Computed values

Formula & Space group & Case & Method & Result \\
\hline
Sn2H & - & sheet & PBE+D3(BJ) & electron affinity (EA) 4.29 eV \\
In2AlAsSb2 & P3m1 & S substituting for Sb (next to 1 Al and 3 In), 1 in 8 & DFT (PBEsol) & near-Fermi-level density of states (DOS, window half-width ≈ 0.4 eV) 0.146 states/eV per atom \\